First-principles data

r2SCAN meta-GGA gives an O atom (bonded to 1 Ga and 3 Zn; 3.69 Å from the defect) at an O vacancy holding one H (charge +1; as H on metal; the missing O was bonded to 1 Ga and 2 Zn; nearest metals Ga at 1.7 Å, Zn at 1.9 Å, Zn at 3.3 Å, Zn at 3.3 Å and Ga at 3.3 Å) in a-Ga-Zn-O (cation ratio Ga:Zn = 1:2) (remark: not checked against measurements; a learned potential made the glass; without the cell's charged background, about 0.2 eV higher per unit of positive charge; with the core hole its sign may differ) an O 1s XPS binding energy shift (initial-state approximation) referenced to the mean of all O sites in the defect-free film of -0.07 eV and a ΔE<sub>B</sub>(O 1s, initial state) with respect to the same site in the defect-free cell of -0.06 eV.
r2SCAN meta-GGA predicts that an O atom (bonded to 1 Ga and 3 Zn; 3.09 Å from the defect) (the higher in shift of 2 such) at an O vacancy (charge 0; the missing O was bonded to 1 Ga and 3 Zn; nearest metals Zn at 1.4 Å, Ga at 1.6 Å, Zn at 2.4 Å, Zn at 2.6 Å and Zn at 3.3 Å) in amorphous phase of In-Ga-Zn-O with 1:3:6 cation stoichiometry (remark: not checked against measurements; a learned potential made the glass; includes a lasting rearrangement of the glass; with the core hole its sign may differ) has an O 1s XPS binding energy shift (initial-state approximation) referenced to the mean of all O sites in the defect-free film of -0.18 eV and a ΔE<sub>B</sub>(O 1s, initial state) with respect to the same site in the defect-free cell of -0.17 eV.